Crystal  Case  Functional  Remark  Result
CHC(C)O* + O* → CC(C)O* + OH* on Mo(321)  -  optB88-vdW//rev-vdW-DF2  not checked against measurements  reaction energy (each species adsorbed separately) 0.82 eV
methylated amorphous SiO2 with 2.8 × 10¹⁴ Si-CH3/cm² and 1.4 × 10¹⁴ OH/cm² (SiOCH model)  reaction BuCHCH2 → C6H12(CH3)* (in which the surface's Si-C bond parts, with what it took from the surface in brackets; BuCHCH2 = 1-hexene), 1.45 nm² cell  HSE06-D3(BJ)//r2SCAN+rVV10  not checked against measurements; one patch of a glass that a learned potential made; the slab may have a lower form  reaction energy (from the separated reactants to the adsorbed products) -1.27 eV
*CCHO → *CCO + *H over Ru(10-11)  -  rev-vdW-DF2  not checked against measurements  reaction energy (each species adsorbed separately) -0.30 eV
CH2CHC(O)CHCC* + O* → CHCHC(O)CHCC* + OH* on Rh(211)  -  RPBE//rev-vdW-DF2  not checked against measurements  reaction energy (each species adsorbed separately) -0.01 eV
*CF2C(O)O → *CFC(O)O + *F over Ir(111)  -  rev-vdW-DF2  not checked against measurements  reaction energy (each species adsorbed separately) -0.05 eV
reaction N2* → 2 N* on Ni/Si-terminated NiSi(010) (axes b < a < c)  -  optB88-vdW//rev-vdW-DF2  not checked against measurements  reaction energy (each species adsorbed separately) -1.78 eV